1. GaAs (F-43m), [110] compression with full transverse and shear relaxation: DFT-PBEsol σ$_{true}$ (compression positive) at compressive strain ε = 0.8% 0.93 GPa, σ$_{true}$ (compression positive) at compressive strain ε = 2% 2.37 GPa, σ$_{true}$ (compression positive) at compressive strain ε = 4% 4.96 GPa, σ$_{true}$ (compression positive) at compressive strain ε = 6% 7.81 GPa, σ$_{true}$ (compression positive) at compressive strain ε = 8% 10.9 GPa, σ$_{true}$ (compression positive) at compressive strain ε = 10% 14.1 GPa
2. Ir (Fm-3m), [110] compression with full transverse and shear relaxation: DFT-PBEsol σ$_{true}$ (compression positive) at compressive strain ε = 0.8% 5.23 GPa, σ$_{true}$ (compression positive) at compressive strain ε = 2% 14.0 GPa, σ$_{true}$ (compression positive) at compressive strain ε = 4% 30.9 GPa, σ$_{true}$ (compression positive) at compressive strain ε = 6% 51.0 GPa, σ$_{true}$ (compression positive) at compressive strain ε = 8% 74.3 GPa, σ$_{true}$ (compression positive) at compressive strain ε = 10% 100.8 GPa
3. Al$_{2}$O$_{3}$ (R-3c), corundum structure, uniaxial compression along [0001], all other stress components relaxed: DFT-r2SCAN σ$_{true}$ (compression positive) at compressive strain ε = 12% 57.9 GPa, σ$_{true}$ (compression positive) at compressive strain ε = 14% 67.9 GPa, σ$_{true}$ (compression positive) at compressive strain ε = 16% 77.8 GPa, σ$_{true}$ (compression positive) at compressive strain ε = 18% 87.9 GPa, σ$_{true}$ (compression positive) at compressive strain ε = 20% 98.1 GPa, σ$_{true}$ (compression positive) at compressive strain ε = 22% 108.7 GPa
4. LiTaO3 (R3c), LiNbO3-type structure, in compression along [0001], other stresses relaxed: RPBE (remark: past the first instability in r2SCAN) σ$_{true}$ (compression positive) at compressive strain ε = 14% 29.8 GPa, σ$_{true}$ (compression positive) at compressive strain ε = 16% 34.6 GPa, σ$_{true}$ (compression positive) at compressive strain ε = 18% 39.3 GPa, σ$_{true}$ (compression positive) at compressive strain ε = 20% 44.1 GPa, σ$_{true}$ (compression positive) at compressive strain ε = 22% 48.4 GPa, σ$_{true}$ (compression positive) at compressive strain ε = 24% 52.9 GPa
5. MoSi$_{2}$ (I4/mmm), C11b-type, [001] compression, transverse and shear stresses relaxed: DFT-PBEsol (remark: past the first instability in r2SCAN) σ$_{true}$ (compression positive) at compressive strain ε = 18% 148.7 GPa, σ$_{true}$ (compression positive) at compressive strain ε = 20% 177.5 GPa, σ$_{true}$ (compression positive) at compressive strain ε = 22% 215.8 GPa, σ$_{true}$ (compression positive) at compressive strain ε = 24% 259.0 GPa, σ$_{true}$ (compression positive) at compressive strain ε = 26% 307.3 GPa, σ$_{true}$ (compression positive) at compressive strain ε = 28% 361.0 GPa
6. Al (Fm-3m), in compression along [111], other stresses relaxed: RPBE (remark: past the first instability in r2SCAN) σ$_{true}$ (compression positive) at compressive strain ε = 14% 12.8 GPa, σ$_{true}$ (compression positive) at compressive strain ε = 15% 12.6 GPa, σ$_{true}$ (compression positive) at compressive strain ε = 16% 12.2 GPa
7. C (Fd-3m), [111] compression with full transverse and shear relaxation: DFT-r2SCAN σ$_{true}$ (compression positive) at compressive strain ε = 29% 527.9 GPa, σ$_{true}$ (compression positive) at compressive strain ε = 30% 466.6 GPa
8. WSi$_{2}$ (I4/mmm), C11b-type, [100] compression, transverse and shear stresses relaxed: DFT-PBEsol (remark: past the first instability in r2SCAN) σ$_{true}$ (compression positive) at compressive strain ε = 12% 49.1 GPa, σ$_{true}$ (compression positive) at compressive strain ε = 13.6% 52.8 GPa, σ$_{true}$ (compression positive) at compressive strain ε = 14% 52.8 GPa, σ$_{true}$ (compression positive) at compressive strain ε = 14.2% 52.7 GPa, σ$_{true}$ (compression positive) at compressive strain ε = 14.5% 51.1 GPa, σ$_{true}$ (compression positive) at compressive strain ε = 15% 19.4 GPa